1. monoclinic Hg2SO4 in P2/c: r2SCAN+D3(BJ) mean bond length at the S site for 4-fold coordination 1.483 Å
2. orthorhombic Th4N2Bi2SO in C222: r2SCAN mean bond length at the S site for 4-fold coordination 2.595 Å
3. monoclinic Zn3Cd2SeSTe3 in Cm: r2SCAN mean bond length at the S site for 4-fold coordination 2.517 Å, mean bond length at the Se site for 4-fold coordination 2.609 Å
4. monoclinic Nb2S3 in C2/m: PBEsol mean bond length at the S site for 4-fold coordination 2.496 Å
5. orthorhombic Hg2Cd3Se2S3 in Imm2: HSE06 mean bond length at the S site for 4-fold coordination 2.567 Å
6. monoclinic AlCuSeS in Cc: r2SCAN mean bond length at the S site for 4-fold coordination 2.281 Å
7. monoclinic SnMgLi2Se2S2 in Pc: r2SCAN mean bond length at the S site for 4-fold coordination 2.433 Å, mean bond length at the Se site for 4-fold coordination 2.568 Å
8. triclinic Al2Ga4Ag6Se9S3 in P1: r2SCAN mean bond length at the S site for 4-fold coordination 2.410 Å
9. Cu2CdGeSe2S2 in Fmm2: r2SCAN mean bond length at the S site for 4-fold coordination 2.357 Å
10. orthorhombic ZnCd2MgTe2S2 in Cmm2: HSE06 mean bond length at the S site for 4-fold coordination 2.526 Å
11. monoclinic Zn4TeSSe2 in Pm: PBEsol mean bond length at the S site for 4-fold coordination 2.373 Å, mean bond length at the Te site for 4-fold coordination 2.575 Å
12. orthorhombic Cd6Se4TeS in C222: r2SCAN mean bond length at the S site for 4-fold coordination 2.568 Å